{"formula": "NiAl", "sg": "Pm-3m", "case": "under a constant hydrostatic pressure of 4 GPa, in tension along [111], other stresses relaxed, stress and strain counted from the hydrostatic state", "xc": "r2SCAN", "remark": "past the first instability in r2SCAN", "minimum phonon frequency over q-points commensurate with a small supercell at a tensile strain of 15% (excluding acoustic modes at Γ, imaginary given as negative) [THz]": -1.08, "minimum phonon frequency over q-points commensurate with a small supercell at a tensile strain of 17.5% (excluding acoustic modes at Γ, imaginary given as negative) [THz]": -1.69, "minimum phonon frequency over q-points commensurate with a small supercell at a tensile strain of 20% (excluding acoustic modes at Γ, imaginary given as negative) [THz]": -1.98}
{"formula": "ruthenium aluminide", "sg": "Pm3̄m, no. 221", "case": "under (112)[111̄] shear, all other stress components relaxed", "xc": "r2SCAN", "remark": "run without spin, though a magnetic state lies lower at the highest stress", "min. phonon freq. (14% shear strain, small-supercell q-points, excl. Γ acoustic modes, imaginary if < 0) [THz]": 2.68, "min. phonon freq. (17.5% shear strain, small-supercell q-points, excl. Γ acoustic modes, imaginary if < 0) [THz]": 1.85}
{"formula": "carbon", "sg": "Fd3̄m, no. 227", "case": "[111] tensile deformation with full transverse and shear relaxation", "xc": "r2SCAN", "minimum phonon frequency over q-points commensurate with a small supercell at a tensile strain of 12.5% (excluding acoustic modes at Γ, imaginary given as negative) [THz]": 13.45}
{"formula": "Rh", "sg": "Fm-3m", "case": "under a constant hydrostatic tension of 2 GPa, in shear on (111) along [11-2], other stresses relaxed, stress and strain counted from the hydrostatic state", "xc": "r2SCAN", "min. phonon freq. (12.2% shear strain, small-supercell q-points, excl. Γ acoustic modes, imaginary if < 0) [THz]": 1.02}
{"formula": "Ta", "sg": "Im-3m", "case": "in compression along [111], other stresses relaxed", "xc": "r2SCAN", "lowest phonon frequency at 8% compressive strain (small-supercell wavevectors, translational modes excluded, negative if imaginary) [THz]": 0.51}
{"formula": "ruthenium metal", "sg": "Fm3̄m, no. 225", "case": "[111] tensile deformation with full transverse and shear relaxation", "xc": "r2SCAN", "remark": "past the first instability in r2SCAN", "minimum phonon frequency over q-points commensurate with a small supercell at a tensile strain of 5% (excluding acoustic modes at Γ, imaginary given as negative) [THz]": -2.26, "minimum phonon frequency over q-points commensurate with a small supercell at a tensile strain of 10% (excluding acoustic modes at Γ, imaginary given as negative) [THz]": -4.38, "minimum phonon frequency over q-points commensurate with a small supercell at a tensile strain of 15% (excluding acoustic modes at Γ, imaginary given as negative) [THz]": -5.34}
{"formula": "molybdenum disilicide", "sg": "I4/mmm, no. 139", "case": "C11b structure, (001)[110] shear, all other stress components relaxed", "xc": "r2SCAN", "min. phonon freq. (21% shear strain, small-supercell q-points, excl. Γ acoustic modes, imaginary if < 0) [THz]": 2.89}
{"formula": "Pt", "sg": "Fm-3m", "case": "in shear on (001) along [100], other stresses relaxed", "xc": "r2SCAN", "remark": "a lower, probably false magnetic state was set aside", "min. phonon freq. (4.4% shear strain, small-supercell q-points, excl. Γ acoustic modes, imaginary if < 0) [THz]": 2.00}
{"formula": "lithium tantalate", "sg": "R3c, no. 161", "case": "structure type LiNbO₃, tensile axis ∥ [101̄1], other σij = 0", "xc": "r2SCAN", "remark": "past the first instability in r2SCAN", "minimum phonon frequency over q-points commensurate with a small supercell at a tensile strain of 15% (excluding acoustic modes at Γ, imaginary given as negative) [THz]": 2.22, "minimum phonon frequency over q-points commensurate with a small supercell at a tensile strain of 17.5% (excluding acoustic modes at Γ, imaginary given as negative) [THz]": 2.05}
{"formula": "Ir", "sg": "Fm-3m", "case": "in tension along [100], other stresses relaxed", "xc": "r2SCAN", "remark": "past the first instability in r2SCAN", "minimum phonon frequency over q-points commensurate with a small supercell at a tensile strain of 12.5% (excluding acoustic modes at Γ, imaginary given as negative) [THz]": -1.88, "minimum phonon frequency over q-points commensurate with a small supercell at a tensile strain of 15% (excluding acoustic modes at Γ, imaginary given as negative) [THz]": -2.80, "minimum phonon frequency over q-points commensurate with a small supercell at a tensile strain of 17.5% (excluding acoustic modes at Γ, imaginary given as negative) [THz]": -3.34}
{"formula": "tungsten disilicide", "sg": "I4/mmm, no. 139", "case": "C11b structure, uniaxial strain perpendicular to (110), in-plane lattice parameters fixed", "xc": "r2SCAN", "remark": "past the first instability in r2SCAN", "minimum phonon frequency over q-points commensurate with a small supercell at a tensile strain of 12% (excluding acoustic modes at Γ, imaginary given as negative) [THz]": -1.69, "minimum phonon frequency over q-points commensurate with a small supercell at a tensile strain of 18% (excluding acoustic modes at Γ, imaginary given as negative) [THz]": -4.93}
{"formula": "GaN", "sg": "P63mc", "case": "wurtzite structure, in shear on (10-10) along [0001], other stresses relaxed", "xc": "r2SCAN", "min. phonon freq. (21% shear strain, small-supercell q-points, excl. Γ acoustic modes, imaginary if < 0) [THz]": 2.54, "min. phonon freq. (31.5% shear strain, small-supercell q-points, excl. Γ acoustic modes, imaginary if < 0) [THz]": 1.27}